Computed values

When the (100) facet of NiCo3SiGe [Pmn2_1] (3.7 Å slab) is calculated with r2SCAN, the surface energy is 1.72 J/m².
When v_Sn× in tin gallium oxide SnGa2O4 [Ama2] (relative to the pure elements, supercell of 42 atoms) is calculated with r2SCAN, the formation energy is 3.94 eV.